DFT results

HSE12 gives V2Se3SH2 in Pm an onset of strong absorption (10 per μm) of 2.650 eV, a reflectance at 589 nm of 37.05 %, a refractive index at 589 nm of 4.111, an extinction coefficient at 589 nm of 0.004, a refractive index at 193 nm of 1.429 and an extinction coefficient at 193 nm of 2.628.
hybrid DFT (HSE06) gives LiCu2AgCl4 in I-4 an onset of strong absorption (10 per μm) of 5.706 eV, a reflectance at 589 nm of 8.280 %, a refractive index at 589 nm of 1.808, an extinction coefficient at 589 nm of 0.000, a refractive index at 193 nm of 2.080 and an extinction coefficient at 193 nm of 0.280.
TASK gives Ba2MgH6 in P-3m1 an onset of strong absorption (10 per μm) of 5.223 eV, a reflectance at 589 nm of 10.06 %, a refractive index at 589 nm of 1.929, an extinction coefficient at 589 nm of 0.000, a refractive index at 193 nm of 2.309 and an extinction coefficient at 193 nm of 1.039.
hybrid DFT (HSE06) gives Cl<sub>6</sub>In<sub>2</sub>LaTl in R3, rhombohedral an onset of strong absorption (10 per μm) of 4.661 eV, a reflectance at 589 nm of 11.03 %, a refractive index at 589 nm of 1.994, an extinction coefficient at 589 nm of 0.000, a refractive index at 193 nm of 2.576 and an extinction coefficient at 193 nm of 0.803.
WC gives PRhS in P2<sub>1</sub>3, cubic an onset of strong absorption (10 per μm) of 1.849 eV, a reflectance at 589 nm of 53.67 %, a refractive index at 589 nm of 5.929, an extinction coefficient at 589 nm of 1.782, a refractive index at 193 nm of 1.742 and an extinction coefficient at 193 nm of 2.076.
DFT-PBEsol gives ordered Li<sub>4</sub>Zn<sub>0.5</sub>Cd<sub>0.5</sub>N<sub>2</sub> in P2/m, monoclinic an onset of strong absorption (10 per μm) of 2.197 eV, a reflectance at 589 nm of 29.52 %, a refractive index at 589 nm of 3.343, an extinction coefficient at 589 nm of 0.332, a refractive index at 193 nm of 1.424 and an extinction coefficient at 193 nm of 1.113.
DFT-PBEsol predicts that BaIn2O4 in P21/m has an onset of strong absorption (10 per μm) of 3.396 eV, a reflectance at 589 nm of 14.35 %, a refractive index at 589 nm of 2.219, an extinction coefficient at 589 nm of 0.000, a refractive index at 193 nm of 2.371 and an extinction coefficient at 193 nm of 0.826.
hybrid DFT (HSE06) gives ordered PbMg<sub>0.5</sub>Cd<sub>0.5</sub>SnSe<sub>3</sub> in C2, monoclinic an onset of strong absorption (10 per μm) of 1.792 eV, a reflectance at 589 nm of 42.08 %, a refractive index at 589 nm of 4.426, an extinction coefficient at 589 nm of 1.061, a refractive index at 193 nm of 1.348 and an extinction coefficient at 193 nm of 1.676.